Calculated properties

Within LAK on r2SCAN geometries, an O atom (bonded to 1 In and 3 Zn; 3.95 Å from the defect) at interstitial H (charge +1; as a hydroxyl; nearest metals Zn at 2.2 Å, Zn at 2.5 Å, In at 2.6 Å, In at 2.7 Å and Ga at 2.9 Å) in amorphous In-Ga-Zn oxide (In:Ga:Zn = 5:1:6) (remark: such values missed their lab check; a learned potential made the glass) is found to have a quadrupole coupling C_Q of ¹⁷O of -2.36 MHz.
Within r2SCAN, an O atom (bonded to 2 In and 1 Zn; 3.53 Å from the defect) at an O vacancy (charge +2; the missing O was bonded to 2 In and 2 Ga; nearest metals In at 2.3 Å, Ga at 2.5 Å, In at 2.6 Å, Ga at 3.0 Å and Ga at 3.3 Å) in InGaZnO₄ (amorphous, low density, 5.53 g/cm³) (remark: such values missed their lab check; a learned potential made the glass) is found to have a quadrupole coupling C_Q of ¹⁷O of 5.44 MHz and a field-gradient asymmetry η of 0.26.
Within r2SCAN, an O atom (bonded to 1 In and 3 Zn at 1.95 to 2.42 Å) in amorphous oxide of In and Zn in the atomic ratio 1:1 (quenched structure 4, no defects) (remark: such values missed their lab check; a learned potential made the glass; the sign means little, as η is near 1) is found to have a quadrupole coupling C_Q of ¹⁷O of 3.94 MHz and a field-gradient asymmetry η of 0.96.
An O atom (bonded to 3 In and 1 Ga at 1.88 to 2.42 Å) in a-In–Ga–Zn–O with cation ratio In:Ga:Zn = 3:1:1 (quenched structure 1, no defects) was studied in r2SCAN (remark: such values missed their lab check; a learned potential made the glass), where its quadrupole coupling C_Q of ¹⁷O equals 3.16 MHz and its field-gradient asymmetry η equals 0.84.
Within r2SCAN, an O atom (bonded to 1 In and 2 Ga at 1.81 to 2.13 Å) in a-In–Ga–Zn–O with cation ratio In:Ga:Zn = 1:2:1 (quenched structure 1, no defects) (remark: such values missed their lab check; a learned potential made the glass; the sign means little, as η is near 1) is found to have a quadrupole coupling C_Q of ¹⁷O of 5.33 MHz and a field-gradient asymmetry η of 0.90.
An O atom (bonded to 3 Ga; 2.64 Å from the defect) at interstitial H (charge -1; as H on metal; nearest metals Ga at 1.5 Å, Ga at 3.0 Å, Ga at 3.1 Å, Ga at 3.1 Å and Ga at 3.2 Å) in amorphous form of Ga₂O₃ was studied in LAK on r2SCAN geometries (remark: such values missed their lab check; a learned potential made the glass; usually not the lowest form at this charge), where its quadrupole coupling C_Q of ¹⁷O equals 5.93 MHz.
An O atom (bonded to 1 In and 2 Ga at 1.78 to 2.11 Å) in amorphous In-Ga oxide (In:Ga = 1:1) (defect-free, quenched sample 3) was studied in LAK on r2SCAN geometries (remark: such values missed their lab check; a learned potential made the glass), where its quadrupole coupling C_Q of ¹⁷O equals 3.59 MHz.
Within r2SCAN, an O atom (bonded to 3 In at 2.08 to 2.20 Å) in a-In–Ga–Zn–O with cation ratio In:Ga:Zn = 10:1:1 (quenched structure 1, no defects) (remark: such values missed their lab check; a learned potential made the glass; the sign means little, as η is near 1) is found to have a quadrupole coupling C_Q of ¹⁷O of 6.03 MHz and a field-gradient asymmetry η of 0.98.
Within LAK on r2SCAN geometries, an O atom (of a hydroxyl; neighbours In at 2.15 Å (which has 5 O), In at 2.19 Å (5 O); H at 0.982 Å; 0.98 Å from the defect) at interstitial H (charge -1; as a hydroxyl; nearest metals In at 2.7 Å, In at 2.7 Å, In at 2.7 Å, Ga at 2.8 Å and In at 3.2 Å) in amorphous oxide of In and Ga in the atomic ratio 3:1 (remark: such values missed their lab check; a learned potential made the glass; metals trap two of the electrons, and in HSE06 such forms are almost never as stable as charge +1; includes a lasting rearrangement of the glass) is found to have a quadrupole coupling C_Q of ¹⁷O of -6.02 MHz and a field-gradient asymmetry η of 0.23.
Within LAK on r2SCAN geometries, an O atom (bonded to 1 In, 1 Ga and 1 Zn; 3.66 Å from the defect) at an O vacancy holding two H (charge +2; as one H on metal and a hydroxyl; the missing O was bonded to 2 Ga and 1 Zn; nearest metals Ga at 1.8 Å, Zn at 1.9 Å, Ga at 2.0 Å, Ga at 3.2 Å and Ga at 3.4 Å) in a-In–Ga–Zn–O with cation ratio In:Ga:Zn = 1:1:4 (remark: such values missed their lab check; a learned potential made the glass) is found to have a quadrupole coupling C_Q of ¹⁷O of -4.16 MHz.
Within HSE06 on r2SCAN geometries, an O atom (bonded to 3 Ga at 1.84 to 2.10 Å) in amorphous In-Ga oxide (In:Ga = 1:5) (defect-free, quenched sample 2) (remark: such values missed their lab check; a learned potential made the glass) is found to have a quadrupole coupling C_Q of ¹⁷O of 4.23 MHz.
An O atom (bonded to 2 In and 1 Ga at 1.80 to 2.20 Å) in a-In–Ga–Zn–O with cation ratio In:Ga:Zn = 1:3:2 (quenched structure 5, no defects) was studied in LAK on r2SCAN geometries (remark: such values missed their lab check; a learned potential made the glass), where its quadrupole coupling C_Q of ¹⁷O equals 3.94 MHz.
An O atom (bonded to 2 In and 2 Zn; to 3 In and 2 Zn without the defect; 3.41 Å from the defect) at an O vacancy (charge +2; the missing O was bonded to 4 In; nearest metals In at 2.4 Å, In at 2.4 Å, In at 2.5 Å, In at 2.7 Å and Zn at 3.0 Å) in amorphous In-Zn oxide (In:Zn = 1:2) was studied in r2SCAN (remark: such values missed their lab check; a learned potential made the glass; the structure isn't a minimum in HSE06), where its quadrupole coupling C_Q of ¹⁷O equals -1.56 MHz and its field-gradient asymmetry η equals 0.60.
Within r2SCAN, an O atom (bonded to 2 In and 2 Zn; 3.06 Å from the defect) at an O vacancy holding one H (charge -1; as H on metal; the missing O was bonded to 3 In; nearest metals In at 2.1 Å, In at 2.1 Å, In at 2.2 Å, Ga at 3.3 Å and In at 3.3 Å) in a-In–Ga–Zn–O with cation ratio In:Ga:Zn = 2:1:2 (remark: such values missed their lab check; a learned potential made the glass; metals trap two of the electrons, and in HSE06 such forms are almost never as stable as charge +1) is found to have a quadrupole coupling C_Q of ¹⁷O of -1.75 MHz and a field-gradient asymmetry η of 0.49.
An O atom (bonded to 3 In and 1 Ga at 1.83 to 2.45 Å) in amorphous oxide of In and Ga in the atomic ratio 2:1 (quenched structure 1, no defects) was studied in r2SCAN with semicore states (remark: such values missed their lab check; a learned potential made the glass), where its quadrupole coupling C_Q of ¹⁷O equals 3.04 MHz.
Within LAK on r2SCAN geometries, an O atom (bonded to 3 In and 1 Ga; 2.48 Å from the defect) at interstitial H (charge -1; as H on metal; nearest metals In at 1.8 Å, In at 2.0 Å, Ga at 2.8 Å, In at 3.1 Å and Zn at 3.2 Å) in a-In–Ga–Zn–O with cation ratio In:Ga:Zn = 2:2:1 (remark: such values missed their lab check; a learned potential made the glass; usually not the lowest form at this charge) is found to have a quadrupole coupling C_Q of ¹⁷O of -2.74 MHz.
An O atom (bonded to 3 In and 1 Ga; 2.72 Å from the defect) at an O vacancy (charge +2; the missing O was bonded to 1 In and 2 Ga; nearest metals In at 2.1 Å, Ga at 2.6 Å, Ga at 2.7 Å, Zn at 3.2 Å and In at 3.3 Å) in a-In–Ga–Zn–O with cation ratio In:Ga:Zn = 2:1:1 was studied in LAK on r2SCAN geometries (remark: such values missed their lab check; a learned potential made the glass), where its quadrupole coupling C_Q of ¹⁷O equals -1.36 MHz.
Within HSE06 on r2SCAN geometries, an O atom (bonded to 2 In and 2 Zn; 3.64 Å from the defect) at interstitial H (charge +1; as a hydroxyl; nearest metals Zn at 2.5 Å, In at 2.6 Å, Ga at 2.6 Å, In at 3.3 Å and Ga at 3.4 Å) in a-In–Ga–Zn–O with cation ratio In:Ga:Zn = 4:2:3 (remark: such values missed their lab check; a learned potential made the glass; includes a lasting rearrangement of the glass) is found to have a quadrupole coupling C_Q of ¹⁷O of -2.84 MHz.
Within LAK on r2SCAN geometries, an O atom (bonded to 4 In at 2.16 to 2.35 Å) in amorphous form of In₂O₃ (quenched structure 1, no defects) (remark: such values missed their lab check; a learned potential made the glass) is found to have a quadrupole coupling C_Q of ¹⁷O of 1.19 MHz.
Within r2SCAN, an O atom (bonded to 2 In and 2 Ga; 2.84 Å from the defect) at an O vacancy (charge +2; the missing O was bonded to 2 In and 1 Ga; nearest metals In at 2.1 Å, In at 2.2 Å, Ga at 2.2 Å, In at 3.2 Å and In at 3.9 Å) in a-In–Ga–Zn–O with cation ratio In:Ga:Zn = 4:1:1 (remark: such values missed their lab check; a learned potential made the glass) is found to have a quadrupole coupling C_Q of ¹⁷O of -3.06 MHz and a field-gradient asymmetry η of 0.79.
Within LAK on r2SCAN geometries, an O atom (bonded to 1 In and 3 Zn; 3.59 Å from the defect) at an O vacancy holding one H (charge +1; as H on metal; the missing O was bonded to 3 In and 1 Zn; nearest metals Zn at 1.6 Å, In at 2.1 Å, In at 2.6 Å, Zn at 3.0 Å and In at 3.0 Å) in amorphous In-Ga-Zn oxide (In:Ga:Zn = 5:1:3) (remark: such values missed their lab check; a learned potential made the glass) is found to have a quadrupole coupling C_Q of ¹⁷O of 2.65 MHz.
Within r2SCAN with semicore states, an O atom (bonded to 3 Ga at 1.81 to 1.96 Å) in amorphous Ga-Zn oxide (Ga:Zn = 5:1) (defect-free, quenched sample 1) (remark: such values missed their lab check; a learned potential made the glass; the sign means little, as η is near 1) is found to have a quadrupole coupling C_Q of ¹⁷O of 5.15 MHz.
An O atom (bonded to 2 In and 2 Zn; 2.71 Å from the defect) at interstitial H (charge -1; as H on metal; nearest metals In at 2.0 Å, In at 2.1 Å, Zn at 2.4 Å, Zn at 2.6 Å and Zn at 2.7 Å) in amorphous In-Zn oxide (In:Zn = 1:3) was studied in HSE06 on r2SCAN geometries (remark: such values missed their lab check; a learned potential made the glass; usually not the lowest form at this charge), where its quadrupole coupling C_Q of ¹⁷O equals -1.44 MHz.
Within LAK on r2SCAN geometries, an O atom (bonded to 1 In and 2 Zn at 1.86 to 2.16 Å) in amorphous In-Ga-Zn oxide (In:Ga:Zn = 1:3:6) (defect-free, quenched sample 2) (remark: such values missed their lab check; a learned potential made the glass) is found to have a quadrupole coupling C_Q of ¹⁷O of 3.40 MHz.